Computed values

compound & system & method & remark & neutral SiH removal energy at frozen geometry [eV] \\
\hline
dimerized Si(100) (2×1) with a single H chemisorbed on every dimer atom & recoil ejection of SiH from the surface, kick along the outward normal to the group SiH as a whole, which has 3 Si-Si bonds to the surface and whose Si lies 1.39 Å below the highest atom, 1.18 nm² cell at 0 K & DFT (r2SCAN) & this method missed its lab check on differences between elements' cohesive energies & 7.10 \\